Computed values

According to LAK on r²SCAN geometries, a Zn atom (bonded to 4 O; 2.49 Å from the defect) at an O vacancy (charge +2; the missing O was bonded to 2 Ga and 1 Zn; nearest metals Ga at 1.6 Å, Zn at 1.9 Å, Zn at 2.5 Å, Ga at 2.8 Å and Zn at 3.1 Å) in non-crystalline InGaZnO$_4$ (remark: such values missed their lab check; a learned potential made the glass; includes a lasting rearrangement of the glass) has a C_Q(⁶⁷Zn) of 18.0 MHz.